Calculated properties

Ca3YPt4 (space group I4/mmm), +1.5% uniaxial strain along [001]
functional: AM05
near-Fermi-level density of states (DOS, window half-width ≈ 0.2 eV): 0.312 states/eV per atom

CuSnBi (space group R-3m), 3 GPa
functional: HSE
remark: doubtful
near-Fermi-level density of states (DOS, window half-width ≈ 0.2 eV): 0.315 states/eV per atom